With HSE06-D3(BJ)//r2SCAN+rVV10, we obtain for the etch step (*NH)2(*O)SiF + HF(g) + NH3(g) → (*NH)(*O)SiF2···*NH2 + NH3(g) (HF adding across the Si-N back bond, with NH3 as the proton's relay; NH in place of two of the site's O neighbours) on hydroxylated low-cristobalite SiO2(101) with 4.9 non-geminal silanols per nm² (1.63 nm² supercell) (remark: r2SCAN+rVV10 missed its lab check on barriers; a higher saddle may lie on the way; the saddle covers only a later part of the step) an intrinsic barrier from the adsorbed state of 0.64 eV, an energy of the TS referenced to the separated reactants of -0.78 eV and a max_(i<j) (Ej − Ei) along the reaction path, including desorption of 0.99 eV.